With r2SCAN, we obtain for La5Ir2AuIn2 (P4/mbm) a DOS(EF) (with SOC) of 0.60 per eV per atom.

Calculations on Sr2Ag6Zn3 (R-3c) with r2SCAN yield a calculated electronic band gap of 0.00 eV.

With r2SCAN, we obtain for TaPd2Pt (I4/mmm) a mean imaginary dielectric constant ε₂ due to interband transitions at wavelengths of 800 to 2500 nm of 14.

With r2SCAN, we obtain for Sr₆Al₂Bi (Immm) a plasma frequency ωp of 1.31 eV, a vF,rms of 2.36 ×10⁵ m/s, an interconnect figure of merit ρλ of 74.9 ×10⁻¹⁶ Ω m², a smallest principal plasma frequency of 1.09 eV, a maximum plasma energy ħω_p of 1.58 eV and a figure of merit ρλ along the optimal transport axis of 56.5 ×10⁻¹⁶ Ω m².

With r²SCAN+rVV10, we obtain for RaPb₂Br₆ (P3̄1m) an avg. Bader charge (Ra) of 1.63 e, an avg. Bader charge (Pb) of 1.22 e and an avg. Bader charge (Br) of -0.68 e.

With r2SCAN, we obtain for Ta4CoZn (P4/mcc) a ρλ product along the least favorable axis of 16.1 ×10⁻¹⁶ Ω m².

Calculations on Ag4SCl2 (P21/m) with r²SCAN+rVV10 yield an E_form of -0.36 eV/atom.

Calculations on C4H20N4O6P2Zn (P21/c) with r2SCAN yield a band gap Eg neglecting spin-orbit coupling (r2SCAN) of 4.66 eV.

Calculations on Ta₂NbC₂ (C2/c) with r2SCAN yield a density of states at the Fermi energy of 0.33 per eV per atom.

Calculations on C2H8AgAsF6N2 (Pnma) with r²SCAN+rVV10 yield a shortest N–H distance of 1.02 Å, a shortest C–H distance of 1.09 Å, a shortest As–F distance of 1.74 Å and a shortest Ag–N distance of 2.14 Å.

Calculations on Mg₂Ir (Cmcm) with r2SCAN yield a wavelength at the reflectance minimum of 420 nm and a dip reflectivity R_dip of 45 %.

Calculations on BaWF₇ (P2₁/c) with r²SCAN+U yield an elastic modulus c46 of 0.5 GPa.

With r²SCAN+rVV10, we obtain for Rb₂TeBr₂Cl₄ (I4/m) a Vzz(Br) of 34.6 ×10²¹ V/m², an EFG asymmetry (Br) of 0.00, a Br quadrupolar coupling constant CQ (absolute value) of 258 MHz, a Br NQR frequency ν_NQR (highest line) of 129 MHz, a Vzz(Cl) of 15.9 ×10²¹ V/m² and an EFG asymmetry (Cl) of 0.02.

With r²SCAN+U, we obtain for CrTi₃Sb₂(PO₄)₆ (P1) a Vzz(Cr) of 0.54 ×10²¹ V/m², an EFG asymmetry (Cr) of 0.89, a Cr quadrupolar coupling constant CQ (absolute value) of 1.97 MHz and a Cr NQR frequency ν_NQR (highest line) of 1.11 MHz.

Calculations on Na₂PbCoO₄ (I4̄) with r²SCAN+U yield a volume of 14.4 A^3/atom.

Calculations on KBi(C₂O₄)₂·5H₂O (Fdd2) with r²SCAN+rVV10 yield a K/μ of 3.93, a vl of 4.29 km s⁻¹, a transverse speed of sound of 1.87 km s⁻¹, an average acoustic velocity of 2.11 km s⁻¹, a T_Debye of 289 K and a glass limit of κ_lat of 0.95 W m⁻¹ K⁻¹.

Calculations on Ba₄Pd₃ (I4̄3d) with r2SCAN yield an E_form of -0.51 eV/atom.

Calculations on Y₁₀In₃Te₃ (P6̄2m) with r2SCAN yield a plasma frequency ωp of 1.51 eV, a vF,rms of 2.35 ×10⁵ m/s, an interconnect figure of merit ρλ of 57.4 ×10⁻¹⁶ Ω m², a smallest principal plasma frequency of 1.30 eV, a maximum plasma energy ħω_p of 1.86 eV and a figure of merit ρλ along the optimal transport axis of 41.6 ×10⁻¹⁶ Ω m².

With r²SCAN+rVV10, we obtain for LiBiOS (Pca21) a volume of 18.5 A^3/atom.

With r²SCAN+rVV10, we obtain for Tl₂ScGaCl₆ (R3̄) a volume of 27.8 A^3/atom.

Calculations on Ba₂PdAuP₂ (P6̄m2) with r²SCAN+rVV10 yield a ħω_p (intraband, unscreened) of 3.46 eV, a minimum unscreened ħω_p over polarizations of 0.24 eV, a position of the lowest plasmon resonance of 1.64 eV, an extent of the optically clear region above the plasmon energy of 0.00 eV, a total solar absorptance of an opaque surface of 58 % and a luminous transmittance of a 10 nm thick film of 46 %.

Calculations on In3SnBi (C2/m) with r²SCAN+rVV10 yield a density of states at the Fermi energy of 0.45 per eV per atom.

With r2SCAN, we obtain for LaHo₃S₆ (P2₁/m) an elastic modulus c11 of 129 GPa, an elastic modulus c12 of 39.6 GPa, an elastic modulus c13 of 55.9 GPa, an elastic modulus c22 of 135 GPa, an elastic modulus c23 of 53.8 GPa and an elastic modulus c33 of 139 GPa.

With r2SCAN, we obtain for Rb₃Am(PO₄)₂ (P3̄m1) an energy offset ΔE to the next same-spin valence band of 0.00 eV.